Formula & Symmetry & Method & Remark & Energy of mixing from AsOF and SbOF in the P21 structure [meV/atom] \\
\hline
AsF$_4$O$_4$Sb$_3$ & P1 & rev-vdW-DF2 & doubtful: it includes the strain energy of another functional's geometry & 6.344 \\
SbAsO2F2 & P1 & RPA@r²SCAN & doubtful: it includes the strain energy of another functional's geometry & -3.249 \\